Computed values

The reaction HCl(g) → Cl(surface) + 1/2 H2(g) on Cl-adsorbed Si(111) (θ = 15.6 Cl/nm², clean starting surface: 2×2 with adatoms and rest atoms) (A = 1.53 nm² per surface cell) was studied in HSE06//r2SCAN+rVV10 (remark: r2SCAN+rVV10 missed its lab check on metals; a rebuilt layer, which a real surface needn't reach), where its mean energy of reaction for building up this coverage from zero equals -0.87 eV.
The reaction HF(g) → HF(surface, split or whole) on rearranged bare monoclinic ZrO2(001) after adsorption of 8.4 HF/nm² (A = 1.07 nm² per surface cell) was studied in HSE06//r2SCAN+rVV10 (remark: not checked against measurements; a rebuilt layer, which a real surface needn't reach), where its mean energy of reaction for building up this coverage from zero equals -1.59 eV and its ΔEr averaged over the coverage interval starting at 5.6 nm⁻² and ending at this coverage equals -1.14 eV.
Within rev-vdW-DF2//r2SCAN+rVV10, the reaction 1/2 N2(g) → N(surface) on Nb(110) surface carrying 6.5 adsorbed nitrogen atoms per nm², with no termination before adsorption (A = 0.92 nm² per surface cell) (remark: r2SCAN+rVV10 missed its lab check; a rebuilt layer, which a real surface needn't reach) is found to have a mean energy of reaction for building up this coverage from zero of -2.68 eV and a ΔEr averaged over the coverage interval starting at 4.3 nm⁻² and ending at this coverage of -2.49 eV.
The reaction H(surface) + HBr(g) → Br(surface) + H2(g) on germanium (100)-(2×1) with a single hydrogen on each dimer atom, after 6.3 H per nm² are replaced by bromine (A = 1.28 nm² per surface cell) was studied in RPA@PBEsol//r2SCAN+rVV10 (remark: r2SCAN+rVV10 missed its lab check on metals), where its mean energy of reaction for building up this coverage from zero equals -0.80 eV.
Within RPBE//r2SCAN+rVV10, the reaction HCl(g) → Cl(surface) + 1/2 H2(g) on Cl-covered In0.5Ga0.5As(110) at a coverage of 4.1 Cl atoms/nm², starting from the clean surface (A = 1.46 nm² per surface cell) (remark: r2SCAN+rVV10 missed its lab check on metals; a rebuilt layer, which a real surface needn't reach; the alloy is an ordered stand-in) is found to have a mean energy of reaction for building up this coverage from zero of -0.55 eV.
Within HSE06//r2SCAN+rVV10, the reaction 1/2 O2(g) → O(surface) on clean Si0.5Ge0.5(100)-p(2×2) with asymmetric dimers after uptake of 3.3 O/nm² (A = 1.23 nm² per surface cell) (remark: r2SCAN+rVV10 missed its lab check on metals; a rebuilt layer, which a real surface needn't reach; one random arrangement of the alloy) is found to have a mean energy of reaction for building up this coverage from zero of -3.81 eV and a ΔEr averaged over the coverage interval starting at 1.6 nm⁻² and ending at this coverage of -3.92 eV.
The reaction HF(g) → HF(surface, split or whole) on α-quartz SiO2(0001) with 9.7 F per nm², after adsorbing 0.7 HF per nm² (1.44 nm² cell) was studied in rev-vdW-DF2//r2SCAN+rVV10 (remark: not checked against measurements; a rebuilt layer, which a real surface needn't reach), where its mean energy of reaction for building up this coverage from zero equals -0.41 eV.
The reaction HI(g) → I(surface) + 1/2 H2(g) on I-covered InP(110) at a coverage of 4.1 I atoms/nm², starting from the clean surface (A = 1.47 nm² per surface cell) was studied in RPBE//r2SCAN+rVV10 (remark: r2SCAN+rVV10 missed its lab check on metals; a rebuilt layer, which a real surface needn't reach), where its mean energy of reaction for building up this coverage from zero equals -0.86 eV.
The reaction 1/2 N2(g) → N(surface) on initially bare Al(100), after adsorbing 12.6 N per nm² (1.27 nm² cell) was studied in rev-vdW-DF2//r2SCAN+rVV10 (remark: r2SCAN+rVV10 missed its lab check; a rebuilt layer, which a real surface needn't reach), where its mean energy of reaction for building up this coverage from zero equals -2.19 eV and its ΔEr averaged over the coverage interval starting at 9.4 nm⁻² and ending at this coverage equals -2.72 eV.
The reaction Cl(g) → Cl(surface) on Ta(110) surface carrying 4.3 adsorbed chlorine atoms per nm², with no termination before adsorption (A = 0.92 nm² per surface cell) was studied in r2SCAN+rVV10 (remark: this method missed its lab check), where its mean energy of reaction for building up this coverage from zero equals -5.03 eV.
Within r2SCAN+rVV10, the reaction N(surface) + 3 HF(g) → 3 F(surface) + NH3(g) on initially bare GaN(10-10), after replacing 3.0 N per nm² by 3 F each (0.99 nm² cell) (remark: not checked against measurements) is found to have a mean energy of reaction for building up this coverage from zero of -3.80 eV and a ΔEr averaged over the coverage interval starting at 2.0 nm⁻² and ending at this coverage of -3.45 eV.
The reaction F(g) → F(surface) on Au(100) surface carrying 5.9 adsorbed fluorine atoms per nm², with no termination before adsorption (A = 1.34 nm² per surface cell) was studied in RPBE//r2SCAN+rVV10 (remark: r2SCAN+rVV10 missed its lab check), where its mean energy of reaction for building up this coverage from zero equals -2.52 eV.
Within rev-vdW-DF2//r2SCAN+rVV10, the reaction 1/2 F2(g) → F(surface) on F/4H-SiC(11-20) at 14.9 F per nm², starting from the bare surface (A = 1.07 nm² per surface cell) (remark: r2SCAN+rVV10 missed its lab check on metals; a rebuilt layer, which a real surface needn't reach) is found to have a mean energy of reaction for building up this coverage from zero of -4.21 eV and a ΔEr averaged over the coverage interval starting at 11.2 nm⁻² and ending at this coverage of -3.71 eV.
The reaction O(surface) + Br2(g) → 2 Br(surface) + 1/2 O2(g) on originally unterminated anatase TiO2(001) in which 5.5 oxygen atoms per nm² have each been exchanged for 2 bromine (A = 1.28 nm² per surface cell) was studied in RPBE//r2SCAN+rVV10 (remark: not checked against measurements; a rebuilt layer, which a real surface needn't reach; the starting surface has a lower form), where its mean energy of reaction for building up this coverage from zero equals 0.53 eV.
Within RPBE//r2SCAN+rVV10, the reaction F(g) → F(surface) on initially bare Pd(111), after adsorbing 5.1 F per nm² (0.79 nm² cell) (remark: r2SCAN+rVV10 missed its lab check; its electronic state is in doubt; r2SCAN+rVV10's magnetism here may be an artefact) is found to have a mean energy of reaction for building up this coverage from zero of -2.72 eV.
The reaction 1/2 F2(g) → F(surface) on F-covered GaAs(110) at a coverage of 4.4 F atoms/nm², starting from the clean surface (A = 1.35 nm² per surface cell) was studied in rev-vdW-DF2//r2SCAN+rVV10 (remark: r2SCAN+rVV10 missed its lab check on metals; a rebuilt layer, which a real surface needn't reach), where its mean energy of reaction for building up this coverage from zero equals -3.33 eV and its ΔEr averaged over the coverage interval starting at 3.0 nm⁻² and ending at this coverage equals -3.11 eV.
Within RPBE//r2SCAN+rVV10, the reaction I(g) → I(surface) on Ru(10-10) surface carrying 6.5 adsorbed iodine atoms per nm², with no termination before adsorption (A = 0.92 nm² per surface cell) (remark: r2SCAN+rVV10 missed its lab check; its electronic state is in doubt; r2SCAN+rVV10's magnetism here may be an artefact) is found to have a mean energy of reaction for building up this coverage from zero of -2.60 eV.
The reaction O(surface) + 2 HCl(g) → 2 Cl(surface) + H2O(g) on tetragonal SrTiO3(001) with a TiO2 top layer, originally bare, after O-to-Cl substitution of 2.5 O per nm² at 2 Cl per replaced O (A = 1.21 nm² per surface cell) was studied in r2SCAN+rVV10 (remark: not checked against measurements), where its mean energy of reaction for building up this coverage from zero equals -1.91 eV and its ΔEr averaged over the coverage interval starting at 0.8 nm⁻² and ending at this coverage equals -1.81 eV.
The reaction 1/2 F2(g) → F(surface) on initially bare ZrN(100), after adsorbing 9.5 F per nm² (0.84 nm² cell) was studied in r2SCAN+rVV10 (remark: not checked against measurements; a rebuilt layer, which a real surface needn't reach; its electronic state is in doubt), where its mean energy of reaction for building up this coverage from zero equals -4.95 eV and its ΔEr averaged over the coverage interval starting at 7.2 nm⁻² and ending at this coverage equals -4.82 eV.
Within r2SCAN+rVV10, the reaction O(surface) + 2 HBr(g) → 2 Br(surface) + H2O(g) on hexagonal La2O3(0001), initially bare, with 3.3 O per nm² each replaced by 2 Br (A = 1.20 nm² per surface cell) (remark: not checked against measurements; a rebuilt layer, which a real surface needn't reach) is found to have a mean energy of reaction for building up this coverage from zero of -3.06 eV and a ΔEr averaged over the coverage interval starting at 1.7 nm⁻² and ending at this coverage of -3.26 eV.
The reaction HF(g) → HF(surface, split or whole) on initially bare diamond(100), with symmetric dimers (2×1), after adsorbing 11.9 HF per nm² (1.01 nm² cell) was studied in RPBE//r2SCAN+rVV10 (remark: r2SCAN+rVV10 missed its lab check on metals; r2SCAN+rVV10's magnetism here may be an artefact), where its mean energy of reaction for building up this coverage from zero equals -1.82 eV and its ΔEr averaged over the coverage interval starting at 7.9 nm⁻² and ending at this coverage equals -0.13 eV.
Within HSE06//r2SCAN+rVV10, the reaction O(surface) + 2 HBr(g) → 2 Br(surface) + H2O(g) on initially pristine α-Al2O3(1-102) after substitution of 2 Br for each of 1.6 O atoms per nm² (A = 1.22 nm² per surface cell) (remark: not checked against measurements; a rebuilt layer, which a real surface needn't reach) is found to have a mean energy of reaction for building up this coverage from zero of -1.09 eV and a ΔEr averaged over the coverage interval starting at 0.8 nm⁻² and ending at this coverage of -1.31 eV.
The reaction S(g) → S(surface) on initially bare Si-Co-Si-trilayer-terminated CoSi2(111) after adsorption of 8.2 S per nm² (A = 1.10 nm² per surface cell) was studied in rev-vdW-DF2//r2SCAN+rVV10 (remark: not checked against measurements; a rebuilt layer, which a real surface needn't reach), where its mean energy of reaction for building up this coverage from zero equals -4.44 eV.
The reaction N(g) → N(surface) on Mo(211) surface carrying 8.3 adsorbed nitrogen atoms per nm², with no termination before adsorption (A = 0.97 nm² per surface cell) was studied in rev-vdW-DF2//r2SCAN+rVV10 (remark: r2SCAN+rVV10 missed its lab check; a rebuilt layer, which a real surface needn't reach; r2SCAN+rVV10's magnetism here may be an artefact), where its mean energy of reaction for building up this coverage from zero equals -6.75 eV.
Within RPBE//r2SCAN+rVV10, the reaction 1/2 F2(g) → F(surface) on Ag(111) surface carrying 6.9 adsorbed fluorine atoms per nm², with no termination before adsorption (A = 0.86 nm² per surface cell) (remark: r2SCAN+rVV10 missed its lab check) is found to have a mean energy of reaction for building up this coverage from zero of -2.06 eV and a ΔEr averaged over the coverage interval starting at 4.6 nm⁻² and ending at this coverage of -1.77 eV.
Within rev-vdW-DF2//r2SCAN+rVV10, the reaction O(surface) + 1/2 S2(g) → S(surface) + 1/2 O2(g) on initially bare MgO(100) after substitution of 11.4 O/nm² by S (A = 1.41 nm² per surface cell) (remark: not checked against measurements; a rebuilt layer, which a real surface needn't reach; the slab may be too thin) is found to have a mean energy of reaction for building up this coverage from zero of 2.43 eV.
The reaction O(surface) + 1/2 S2(g) → S(surface) + 1/2 O2(g) on initially bare rutile GeO2(110), after replacing 8.4 O per nm² by S (A = 1.07 nm² per surface cell) was studied in HSE06//r2SCAN+rVV10 (remark: not checked against measurements; a rebuilt layer, which a real surface needn't reach; sensitive to the slab's thickness), where its mean energy of reaction for building up this coverage from zero equals 1.79 eV.
Within r2SCAN+rVV10, the reaction 1/2 I2(g) → I(surface) on Ir(100) surface carrying 10.2 adsorbed iodine atoms per nm², with no termination before adsorption (A = 1.18 nm² per surface cell) (remark: this method missed its lab check; a rebuilt layer, which a real surface needn't reach) is found to have a mean energy of reaction for building up this coverage from zero of -1.54 eV and a ΔEr averaged over the coverage interval starting at 6.8 nm⁻² and ending at this coverage of -0.35 eV.
Within rev-vdW-DF2//r2SCAN+rVV10, the reaction 1/2 O2(g) → O(surface) on Rh(111) surface carrying 4.0 adsorbed oxygen atoms per nm², with no termination before adsorption (A = 0.75 nm² per surface cell) (remark: r2SCAN+rVV10 missed its lab check; r2SCAN+rVV10's magnetism here may be an artefact) is found to have a mean energy of reaction for building up this coverage from zero of -2.19 eV and a ΔEr averaged over the coverage interval starting at 1.3 nm⁻² and ending at this coverage of -2.17 eV.
The reaction NH3(g) → N(surface) + 3/2 H2(g) on initially bare W(110), after adsorbing 4.7 N per nm² (0.85 nm² cell) was studied in RPBE//r2SCAN+rVV10 (remark: r2SCAN+rVV10 missed its lab check), where its mean energy of reaction for building up this coverage from zero equals -0.75 eV.
Within rev-vdW-DF2//r2SCAN+rVV10, the reaction O(surface) + H2S(g) → S(surface) + H2O(g) on initially bare α-MoO3(010), after replacing 5.4 O per nm² by S (A = 1.29 nm² per surface cell) (remark: not checked against measurements; the slab may be too thin) is found to have a mean energy of reaction for building up this coverage from zero of -0.15 eV and a ΔEr averaged over the coverage interval starting at 3.1 nm⁻² and ending at this coverage of -0.14 eV.